Formula & Symmetry & Case & Functional & Remark & Result \\
\hline
BaGe3Te4 & Pm & under biaxial strain of +0.75% in the (100) plane & PBEsol & - & calculated band gap 0.58 eV \\
tungsten tin carbide (WSn4C5) & P3m1 & - & HSE06 & doubtful: it includes the strain energy of another functional's geometry & energy of formation 0.88 eV per atom \\
Cd2PbSTe2 & Imm2 & under biaxial strain of +1% in the (001) plane & r2SCAN & - & energy relative to the unstrained cell 0.539 meV/atom; mean in-plane stress, positive in tension 0.267 GPa \\
GaIn3P4O16 & C2 & - & r2SCAN & doubtful & hole mass (harmonic mean over directions) 8.132 m_e \\